Computed values

Calculations on MgZn$_{4}$S$_{4}$Se(1 0 0) in Imm2, orthorhombic (thickness t = 7.7 Å) with DFT-PBEsol yield an ionisation energy of 5.92 eV. With r2SCAN+SOC, we obtain for RbUAuSe$_{3}$(1 1 0) in Cmcm, orthorhombic (thickness t = 7.9 Å) an ionisation energy of 4.61 eV. Calculations on lithium antimonate(11$\bar{2}$0) in R$\bar{3}$c, rhombohedral (thickness t = 7.8 Å) with DFT-r2SCAN yield an ionisation energy of 7.63 eV. Calculations on Ga$_{3}$AlAs$_{3}$Sb(11$\bar{2}$0) in R3m, rhombohedral (thickness t = 4.1 Å) with DFT-r2SCAN yield an ionisation energy of 5.46 eV. Calculations on Ta$_{4}$SiSe$_{8}$(0 0 1) in F$\bar{4}$3m, cubic (thickness t = 10.3 Å) with MVS yield an ionisation energy of 4.61 eV. With GAM, we obtain for the (100) surface of ScTiTaO6 in P42nm (4.7 Å film) an ionisation energy of 7.74 eV. Calculations on an isolated sheet of Hf$_{2}$PtSe$_{3}$Te$_{3}$ with DFT (LDA) yield an ionisation energy of 5.08 eV. With DFT-HSE06, we obtain for YbZn$_{2}$As$_{2}$(11$\bar{2}$0) in P$\bar{3}$m1, trigonal (thickness t = 6.2 Å) an ionisation energy of 4.30 eV.